Simulation summary

With PBE, we obtain for the (110) surface plane of L10 CoPt (d<sub>slab</sub> = 5.6 Å) an electronic DOS in a window of about ±0.2 eV centered on the Fermi energy of 1.643 states/eV per atom and a highest spin magnetic moment among all atomic sites of 2.094 μB.
Calculations on the (001) surface of Sn3Ge (C2/c) (7.9 Å film) with WC (remark: doubtful) yield an electronic DOS in a window of about ±0.2 eV centered on the Fermi energy of 0.462 states/eV per atom.
With WC, we obtain for RhAl<sub>3</sub> (P4/mmm) an electronic DOS in a window of about ±0.2 eV centered on the Fermi energy of 0.387 states/eV per atom and a mean Fermi velocity ⟨v<sub>F</sub>⟩ of 7.268 10⁵ m/s.
Calculations on the (001) surface of CuSe2 (Pa-3) (6.1 Å film) with PBE yield an electronic DOS in a window of about ±0.2 eV centered on the Fermi energy of 0.851 states/eV per atom.